Computed values

gas-phase dissociative ionization e⁻ + B(OMe)3 → B(OMe)2⁺ + OCH3 + 2 e⁻ by B2GP-PLYP-D3(BJ)//ωB97X-D3(BJ) (remark: not checked against measurements) -> thermochemical reaction threshold ΔE(0 K) 11.65 eV